DFT results

| Crystal | Symmetry | System | Functional | Remark | Result |
|---|---|---|---|---|---|
| gaseous MnMe(CO)4⁻ | - | doublet, anion of: tetracarbonyl(methyl)manganese | ωB97X-D3(BJ) | - | Hirshfeld charge on the Mn atom -0.09 e; Hirshfeld charge on the methyl ligand -0.26 e; least positive Hirshfeld charge on one carbonyl ligand -0.21 e; most positive Hirshfeld charge on one carbonyl ligand -0.14 e; Hirshfeld spin population on the Mn atom 0.67; Hirshfeld spin population on the methyl ligand 0.03 |
| alpha-Al2O3 | R-3c | Cl migration by the vacancy mechanism, path: the lowest for long-range travel, on O's site, paired with a vacancy of O, charge +3 | DFT (r2SCAN) | a rival form or path lies close; the pair may not be bound; not checked against measurements | migration volume (positive if pressure raises the barrier) 4.5 Å³; slope of the migration barrier with tensile biaxial strain in the (001) plane -294 meV/%; slope of the migration barrier with tensile strain under uniaxial stress along [100] (minimum over orientations) -112 meV/%; slope of the migration barrier with tensile strain under uniaxial stress along [100] (maximum over orientations) -92 meV/% |
| amorphous SiO2 with 4.1 OH per nm² | - | reaction O-[C3H9Si]* + HfCl4 → O-HfCl3* + [C3H9Si]Cl at a full inhibitor layer of (dimethylamino)trimethylsilane (bound by SiMe3(NMe2) + H* → SiC3H9* + C2H7N; 2.8 per nm²), less one molecule per cell,, 1.45 nm² cell, gas at 10 Pa | transition-state theory on ωB97M-V//r2SCAN+rVV10 | not checked against measurements; one patch of a glass that a learned potential made; the slab has a lower form; with estimated vibrations | log10 of the rate constant of the reaction from the adsorbed state in s⁻¹ (250 °C) -1.0 |
| amorphous WO3 surface bearing 4.1 OH groups per square nanometer, a model of the native oxide on W metal | - | reaction O-H* + HfCp(NMe2)3 → O-Hf(C5H5)(NMe2)2* + HNMe2 (HfCp(NMe2)3 = (cyclopentadienyl)tris(dimethylamido)hafnium), 1.46 nm² periodic slab model | r2SCAN+rVV10 | not checked against measurements; one patch of a glass that a learned potential made | reaction energy (from the separated reactants to the adsorbed products) -2.43 eV; reaction energy (from the separated reactants to the separated products) -1.51 eV; desorption energy of the gaseous product 0.92 eV |
| surface step SiH3OC(CF3)(CHC(CF3)(O))* → SiH2OC(CF3)(CHC(CF3)(O))* + H* on the Ir(111) surface | - | - | RPBE//rev-vdW-DF2 | the path may rise further; it probably has a faster way to split; only an estimate, as no saddle converged; the reactant is unbound in this method, so this means little | activation barrier from the adsorbed reactant 0.36 eV |
| 180° domain wall on the (10-10) plane in wurtzite CuBr | - | IDB*-type zigzag inversion domain boundary | r2SCAN+rVV10 | not checked against measurements; a lower form on the path isn't counted | wall energy -34.2 mJ/m²; barrier for the whole wall to move one step 86.1 mJ/m²; field that removes the barrier for the whole wall to move at 0 K 25 MV/cm |
| wurtzite Al0.75Sc0.25N alloyed with In at 4.17% of the cation sites | - | fully relaxed, single Al34Sc12In2N48 SQS, single domain | DFT (r2SCAN) | not checked against measurements | elastic constant C11 322 GPa; elastic constant C12 142 GPa; elastic constant C13 125 GPa; elastic constant C33 255 GPa; elastic constant C44 101 GPa |
| wurtzite Al0.75Sc0.25N with Y on 16.7% of the cation sites | - | (0001) film at -3% biaxial strain, one quasi-random Al28Sc12Y8N48 cell | DFT (PBEsol) | not checked against measurements | longitudinal sound speed along c at open circuit 8.12 km/s |
| Te⁺ + SH⁻ ion-pair channel in electron collisions with gas-phase Te(SH) | - | - | ωB97M-V//ωB97X-D3(BJ) | not checked against measurements | thermochemical threshold energy at 0 K 8.99 eV |
| a 5-atom Rh cluster on monolayer MoSe2 | - | lowest form found, unreacted with the surface | DFT (PBEsol) | the same calculation in r2SCAN+rVV10 missed its lab check; rests on an intact structure that is metastable against reacting with the surface | energy to split into adsorbed clusters of 3 and 2 atoms 2.16 eV |
| BiCuCa | P63/mmc | geometry optimized at the r²SCAN level | r2SCAN + Boltzmann transport with a constant mean free path | not checked against measurements; without dispersion, so weakly bound layers or chains may lie too far apart; its Fermi surface is small, so slight doping could change this greatly; it has a gap, or nearly one, in some functional, so may be no metal | transverse orbital magnetoresistance Δρ/ρ (averaged over three axes, with field times mean free path at 100 T nm) 6.9 %; transverse orbital magnetoresistance Δρ/ρ (averaged over three axes, with field times mean free path at 1000 T nm) 300 %; longitudinal orbital magnetoresistance Δρ/ρ (averaged over three axes, with field times mean free path at 100 T nm) 0.88 %; longitudinal orbital magnetoresistance Δρ/ρ (averaged over three axes, with field times mean free path at 1000 T nm) 9.9 % |
| bare Cu(111) | - | inhibitor layer of phenol (bound by phenol → C6H5O* + ½ H2), 1.48 nm² cell | rev-vdW-DF2//r2SCAN+rVV10 | r2SCAN+rVV10 missed its lab check on layers' densities and losses; the full layer is bonded otherwise than a lone molecule | reaction energy per added molecule (from 4 to 4.7 per nm²) -0.67 eV; reaction energy per added molecule (from 4.7 to 5.4 per nm²) 0.40 eV |
| elementary step C2H5* + * → CH3CH* + H* on Ru(10-11) | - | - | rev-vdW-DF2 | this method missed its lab check | activation barrier from the adsorbed reactant 0.26 eV |
| cation–anion co-doped tetragonal ZrO2 (P42/nmc) with Ta on 12.5% of cation sites and N on 6.25% of anion sites | - | no applied stress, one SQS realization with cell contents Zr28Ta4O60N4 | r2SCAN+rVV10 | not checked against measurements | Hill bulk modulus 174 GPa; Hill shear modulus 61 GPa |
| freestanding (100)-oriented tetragonal ZrO2 (P42/nmc) thin film with a thickness of 8 cation layers | - | 1 adsorbed HF per face per 37 Å² surface unit cell, indices based on a 3.6 × 3.6 × 5.2 Å unit cell | r2SCAN+rVV10 | not checked against measurements; rough, as the bare film leaves this phase | energy change from the bare film (per HF taken up, negative if favorable) -2.146 eV |
| isolated system of one neutral helium atom and one neutral argon atom | - | pair energy minus the sum of the isolated-atom energies, lowest state found | scalar-relativistic CCSD(T) | the same calculation in r2SCAN missed its lab check on noble gases' repulsion below 80 eV | interaction energy (0.6 Å apart) 77.07 eV; interaction energy (0.7 Å apart) 50.07 eV; interaction energy (0.8 Å apart) 35.92 eV; interaction energy (0.9 Å apart) 26.96 eV; interaction energy (1 Å apart) 20.08 eV; interaction energy (1.1 Å apart) 14.86 eV |